Calculations on the sublimation 1/2 In2(C5H9O2)2(C4H9)4(s) → InC13H27O2(g) (C5H9O2 has SMILES [O-]CC1CCCO1, C4H9 has SMILES [CH2-]C(C)C) (molecular crystal, space group P-1, 1 formula unit per primitive cell, hypothetical packing copied from the Al analogue) with rev-vdW-DF2 (remark: this method missed its lab check on differences between like compounds) yield a ZPE correction to the sublimation energy of -3.8 kJ mol⁻¹.
Calculations on solid Os(C7H10)(C6H6) (C7H10 has SMILES CC1=CCCC=C1) (molecular crystal, space group P212121, 4 formula units per primitive cell, hypothetical packing copied from the Ru analogue) with rev-vdW-DF2 (remark: this method missed its lab check on differences between like compounds) yield a ZPE correction to the sublimation energy of -3.3 kJ mol⁻¹.